DFT results

| Formula | Symmetry | System | Method | Remark | Result |
|---|---|---|---|---|---|
| cubic Pu1 Si3 | Pm-3m | - | DFT-PBEsol | not the ground state | D<sub>calc</sub> 8.603 g/cm3; average nearest-neighbour interatomic distance 2.819 Å; a-axis lattice constant 3.987 Å; mean distance between the silicon site and the 12 closest atoms 2.819 Å |
| MgCrCo2B4 | Pmmm | - | SevenNet-0 (machine-learned potential) | - | average volume per atom 8.8 Å³ per atom |
| HgZnSn2Sb4 | C2 | - | DFT (r2SCAN) | - | average volume per atom 33.2 Å³ per atom |
| rhombohedral Co3 Cu2 Ni2 | R3m | P = 3 GPa | DFT-PBEsol | - | average DOS within approximately ±0.2 eV of the Fermi level 0.901 states/eV per atom; spin polarization P close to the Fermi level -63.43 %; highest spin magnetic moment among all atomic sites 1.600 μ_B |